Computed values

Within r2SCAN, AmGaO3 in P6_3/mmc is found to have a density of states effective mass for electrons of 0.42 mₑ, an effective density of states in the conduction band at 300 K of 6.9e+18 cm^-3, a ΔE to next CB (same spin) of 0.05 eV, an effective mass (holes) of 3.3 mₑ, a density of states effective mass of holes of 11 mₑ and a Nv at 300 K of 9.7e+20 cm^-3.
Bi2KRb3O5 in Cm was studied in r2SCAN, where its density of states effective mass for electrons equals 3.3 mₑ, its effective density of states in the conduction band at 300 K equals 1.5e+20 cm^-3, its energy distance from the lowest conduction band to the next equals 0.53 eV, its effective mass (holes) equals 9.9 mₑ, its density of states effective mass of holes equals 7.6 mₑ and its Nv at 300 K equals 5.2e+20 cm^-3.